DFT results

Within r²SCAN+rVV10, wz-Ga$_{0.75}$Sc$_{0.25}$N with a cation-site Al concentration of 8.33% (fully relaxed, one Ga$_{32}$Sc$_{12}$Al$_4$N$_{48}$ SQS, lowest unconstrained polarization switching pathway found for 48 f.u.) (remark: not checked against measurements) is found to have a switching barrier of 91.8 meV per formula unit.